Calculated properties

- CdY2Ag (space group Fm-3m): GGA-PBEsol (remark: without LO-TO splitting) highest zone-center phonon frequency 143 cm-1
- orthorhombic indium antimonate (InSbO4) (space group Cmcm), in the InAsO4 lattice: r²SCAN (remark: without LO-TO splitting) highest zone-center phonon frequency 805 cm-1
- trigonal HfNi2As2 (hafnium nickel arsenide) (space group P-3m1): HSE (remark: without LO-TO splitting) highest zone-center phonon frequency 287 cm-1
- rhombohedral AuCuF6 (gold copper fluoride) (space group R-3): GGA-PBEsol (remark: without LO-TO splitting) highest zone-center phonon frequency 546 cm-1
- HfMoSn (space group I4/mmm), on the lattice of HfNbSn: GGA-PBEsol (remark: without LO-TO splitting) highest zone-center phonon frequency 214 cm-1
- orthorhombic bismuth oxysulphide (Bi2O2S) (space group Pnnm), ε_[001] = +0.5%, uniaxial: GGA-PBEsol (remark: doubtful: this method may have relaxed the cell to another structure than the given one; without LO-TO splitting) highest zone-center phonon frequency 516 cm-1
- Ga6AlP3As4 (space group R3m): GGA-PBEsol (remark: without LO-TO splitting) highest zone-center phonon frequency 382 cm-1
- tetragonal YZrIr2Al intermetallic (space group I-4m2), under uniaxial strain of +2.4% in the [001] direction, other dimensions fixed: GGA-PBEsol (remark: without LO-TO splitting) highest zone-center phonon frequency 335 cm-1